First-principles data

Crystal; Case; Method; Remark; Result
(101) surface of α-cristobalite SiO2 with 4.9 Q³ silanols/nm²; "band of the bend of OH bonded to Si (mixed with the Si-O stretch of OH bonded to Si; motion of the slab's own bonds; 2 modes per cell) at the reacting site before the step O-H* + Mo(NtBu)2(NMe2)2 → O-Mo(NtBu)2(NMe2)* + HNMe2, cell area 1.6 nm²"; rev-vdW-DF2; such values missed their lab check in r2SCAN+rVV10; harmonic freq. (intensity-weighted avg.) 976 cm^-1
a free-standing (210) film of 8 cation layers cut from antipolar orthorhombic (Pbca) ZrO2; indexed on a 10.1 × 5.3 × 5.1 Å cell, with 3 H2O taken up on each face per 74 Å² cell; LDA on r²SCAN+rVV10 geometries; the same calculation in r2SCAN+rVV10 missed its lab check; "specific surface energy (mean of both faces, relative to the crystal and free H2O at 0 K) 0.43 J/m2; ΔE per adsorbed H2O with respect to the clean film (negative when adsorption is favored) -1.956 eV"